Simulation summary

At the ωB97X-D3(BJ) level, gaseous NbCl4(OSiMe3)⁺ (doublet, cation of: tetrachloro(trimethylsiloxo)niobium) shows a Nb Hirshfeld charge of 0.85 e, a minimum Hirshfeld charge on a single Cl atom of -0.06 e, a highest q_Hirshfeld among the Cl atoms of 0.04 e, a q_Hirshfeld(OSiMe3) of 0.19 e, a Hirshfeld atomic spin population of niobium of 0.01 and a lowest Hirshfeld spin population on a single Cl atom of 0.00.